At the MACE-MPA-0 (machine-learned potential) level, TiMn2Ga (Fm-3m) (-1.2% biaxial strain in the (001) plane) shows an E_strained − E_unstrained of 2.120 meV per atom and a mean in-plane normal stress in the tension-positive convention of -2.080 GPa.
At the rVV10 level, Zr3SeS5 (R3) (biaxial ε_∥ = +0.5%, (0001) plane) shows an E_strained − E_unstrained of 0.535 meV per atom and a mean in-plane normal stress in the tension-positive convention of 0.720 GPa.
According to PET-OMAD-S (machine-learned potential), SnZnCu2S4 (I-4) (biaxial ε_∥ = +3.6%, (001) plane) has an E_strained − E_unstrained of 10.83 meV per atom and a mean in-plane normal stress in the tension-positive convention of 2.433 GPa.
According to r²SCAN+D3(BJ)-ATM, In3GaSe4 (R3m) (+1.5% biaxial strain in the (0001) plane) has an E_strained − E_unstrained of 3.489 meV per atom and a mean in-plane normal stress in the tension-positive convention of 1.280 GPa.
According to rVV10, ZrW2S5Se (Cm) (+2.25% biaxial strain in the (001) plane, other dimensions held) has an E_strained − E_unstrained of 7.897 meV per atom and a mean in-plane normal stress in the tension-positive convention of 2.527 GPa.
At the r2SCAN level, InAl2GaAs2Sb2 (Pm) (+0.75% biaxial strain in the (010) plane) shows an E_strained − E_unstrained of 1.195 meV per atom and a mean in-plane normal stress in the tension-positive convention of 0.931 GPa.
According to PBEsol, OsThH6 (R-3m) (biaxial ε_∥ = +1%, (10-10) plane) has an E_strained − E_unstrained of 1.094 meV per atom and a mean in-plane normal stress in the tension-positive convention of 2.082 GPa.
At the PET-OMat-S (machine-learned potential) level, ordered Sc0.75Al0.25N (Pm-3m) (biaxial ε_∥ = +1.5%, (001) plane) shows an E_strained − E_unstrained of 6.083 meV per atom and a mean in-plane normal stress in the tension-positive convention of 5.760 GPa.